First-principles data

Ba3La4O9 (space group R3) | hybrid DFT (HSE06) | computed VBM–CBM gap: 4.40 eV
Li2Cd3SnP4 (space group I-42m) | r2SCAN+rVV10 | computed lowest direct bandgap: 0.70 eV
Ba2SrNiNb2O9 (space group P-3m1) | DFT (r2SCAN) | elastic shear modulus: 85 GPa | Young modulus: 215 GPa
CsMgScSe2S (space group P2/m) | r2SCAN+rVV10 | magnetic moment: 0.00 μB per atom